{"formula": "NaHgSb", "sg": "P6₃mc, hexagonal", "xc": "PET-OMAD, quasi-harmonic to first order, on a structure that the potential relaxed and DFT didn't", "average linear thermal expansion coefficient at 300 K (machine-learning potential) [10⁻⁶/K]": 18.4, "Grüneisen γ (300 K, ML potential)": 1.29, "constant-volume temperature derivative of pressure at 300 K from a machine-learned force field [MPa/K]": 2.04, "MLIP-predicted coefficient of thermal expansion αa at 300 K [10⁻⁶/K]": 11.5, "linear thermal expansion coefficient along the b axis at 300 K from a machine-learned potential [10⁻⁶/K]": 11.5, "linear thermal expansion coefficient αc at 300 K calculated with a machine learning interatomic potential [10⁻⁶/K]": 32.1}
{"formula": "Zr₃Ti₂NiSb₃", "sg": "P6₃/mcm, hexagonal", "xc": "a learned potential, quasi-harmonic to first order, on a structure that the potential relaxed and DFT didn't", "average linear thermal expansion coefficient at 300 K (machine-learning potential) [10⁻⁶/K]": 9.4, "mean αL (ML potential, 300–1000 K) [10⁻⁶/K]": 9.8, "Grüneisen γ (300 K, ML potential)": 1.76, "constant-volume temperature derivative of pressure at 300 K from a machine-learned force field [MPa/K]": 3.60, "MLIP-predicted coefficient of thermal expansion αa at 300 K [10⁻⁶/K]": 7.9, "linear thermal expansion coefficient along the b axis at 300 K from a machine-learned potential [10⁻⁶/K]": 7.9}
{"formula": "MgRuB", "sg": "Pnma, orthorhombic", "xc": "a learned potential, quasi-harmonic to first order, on a structure that the potential relaxed and DFT didn't", "average linear thermal expansion coefficient at 300 K (machine-learning potential) [10⁻⁶/K]": 10.1, "Grüneisen γ (300 K, ML potential)": 1.74, "constant-volume temperature derivative of pressure at 300 K from a machine-learned force field [MPa/K]": 4.94, "MLIP-predicted coefficient of thermal expansion αa at 300 K [10⁻⁶/K]": 11.4, "linear thermal expansion coefficient along the b axis at 300 K from a machine-learned potential [10⁻⁶/K]": 22.0, "linear thermal expansion coefficient αc at 300 K calculated with a machine learning interatomic potential [10⁻⁶/K]": -3.1}
{"formula": "Zr5Si3C", "sg": "P63/mcm", "xc": "a learned potential, quasi-harmonic to first order, on a structure that the potential relaxed and DFT didn't", "average linear thermal expansion coefficient at 300 K (machine-learning potential) [10⁻⁶/K]": 7.8, "Grüneisen γ (300 K, ML potential)": 1.65, "constant-volume temperature derivative of pressure at 300 K from a machine-learned force field [MPa/K]": 3.51, "MLIP-predicted coefficient of thermal expansion αa at 300 K [10⁻⁶/K]": 2.4, "linear thermal expansion coefficient along the b axis at 300 K from a machine-learned potential [10⁻⁶/K]": 2.4, "linear thermal expansion coefficient αc at 300 K calculated with a machine learning interatomic potential [10⁻⁶/K]": 18.8}
{"formula": "Ni₃Ga₄Al₃", "sg": "Im3̄m, cubic", "xc": "a learned potential, quasi-harmonic to first order, on a structure that the potential relaxed and DFT didn't", "average linear thermal expansion coefficient at 300 K (machine-learning potential) [10⁻⁶/K]": 12.3, "mean αL (ML potential, 300–1000 K) [10⁻⁶/K]": 13.1, "Grüneisen γ (300 K, ML potential)": 1.58, "constant-volume temperature derivative of pressure at 300 K from a machine-learned force field [MPa/K]": 4.14, "MLIP-predicted coefficient of thermal expansion αa at 300 K [10⁻⁶/K]": 12.3, "linear thermal expansion coefficient along the b axis at 300 K from a machine-learned potential [10⁻⁶/K]": 12.3}
{"formula": "LuPdBC", "sg": "P4/nmm, tetragonal", "xc": "a learned potential, quasi-harmonic to first order, on a structure that the potential relaxed and DFT didn't", "average linear thermal expansion coefficient at 300 K (machine-learning potential) [10⁻⁶/K]": 8.6, "mean αL (ML potential, 300–1000 K) [10⁻⁶/K]": 9.6, "Grüneisen γ (300 K, ML potential)": 1.70, "constant-volume temperature derivative of pressure at 300 K from a machine-learned force field [MPa/K]": 4.34, "MLIP-predicted coefficient of thermal expansion αa at 300 K [10⁻⁶/K]": 10.6, "linear thermal expansion coefficient along the b axis at 300 K from a machine-learned potential [10⁻⁶/K]": 10.6}
{"formula": "CuSc₂S₄", "sg": "Fd3̄m, cubic", "xc": "a learned potential, quasi-harmonic to first order, on a structure that the potential relaxed and DFT didn't", "average linear thermal expansion coefficient at 300 K (machine-learning potential) [10⁻⁶/K]": 8.4, "mean αL (ML potential, 300–1000 K) [10⁻⁶/K]": 9.3, "Grüneisen γ (300 K, ML potential)": 1.10, "constant-volume temperature derivative of pressure at 300 K from a machine-learned force field [MPa/K]": 2.06, "MLIP-predicted coefficient of thermal expansion αa at 300 K [10⁻⁶/K]": 8.4, "linear thermal expansion coefficient along the b axis at 300 K from a machine-learned potential [10⁻⁶/K]": 8.4}
{"formula": "MgAlHf₂N₄", "sg": "I4̄m2, tetragonal", "xc": "PET-OMAD, quasi-harmonic to first order (on a structure that the potential relaxed and DFT didn't)", "average linear thermal expansion coefficient at 300 K (machine-learning potential) [10⁻⁶/K]": 5.3, "mean αL (ML potential, 300–1000 K) [10⁻⁶/K]": 6.4, "Grüneisen γ (300 K, ML potential)": 1.29, "MLIP-predicted coefficient of thermal expansion αa at 300 K [10⁻⁶/K]": 5.6, "linear thermal expansion coefficient along the b axis at 300 K from a machine-learned potential [10⁻⁶/K]": 5.6, "linear thermal expansion coefficient αc at 300 K calculated with a machine learning interatomic potential [10⁻⁶/K]": 4.6}